compound; system; method; remark; result
α-cristobalite SiO2(101) with 4.9 single silanols per nm²; etch step (*O)3SiF + HF(g) + MeOH(g) → (*O)2SiF2 + *OH + CH3OH(g) (HF breaking the Si-O back bond, with MeOH as the proton's relay), 1.63 nm² cell; HSE06-D3(BJ)//r2SCAN+rVV10 with a ωB97M-V cluster correction; not checked against measurements; "total binding energy of the two coadsorbed reactants relative to the free molecules and surface (negative if bound) -1.37 eV; net energy change from isolated reactants to isolated products 0.20 eV; energy change on forming the adsorbed products from the separated reactants -0.41 eV"
surface decomposition of CH3CHCH3* to CH3CHCH2* + H* on the Si termination of TiSi2(111) in the C54 phase; -; r2SCAN+rVV10//rev-vdW-DF2; the same calculation in rev-vdW-DF2 missed its lab check; energy barrier for the surface reaction from the adsorbed initial state 1.44 eV